1. hydrogen-passivated Si(100)-2×1 surface with a single H on every dimer atom, Sb atom (in Cl2Sb; bonded to 2 Cl, and to Si of the surface) of the adsorbed product of the step Si-H* + SbCl3 → Si-SbCl2* + HCl, coverage 0.85 per nm²: r²SCAN+rVV10 (remark: the product may have lower forms) min. Sb-Cl bond distance 2.37 angstrom, maximum bond distance r_max(Sb–Cl) 2.38 angstrom, distance from adsorbate Sb to the bonded surface Si atom 2.63 angstrom, vertical position with respect to the top non-H surface atom prior to adsorption 2.4 angstrom